Calculations on the P_N defect in silicon carbodiimide nitride in Aea2 (Wyckoff 8b site, 1-fold coordinated by C, mean neighbour distance 1.21 Å) with r²SCAN (remark: this charge state isn't settled) yield a distance from the P atom to its nearest neighbour, C (charge -2) of 1.78 Å and a displacement of the P atom from the lattice site (charge -2) of 0.54 Å.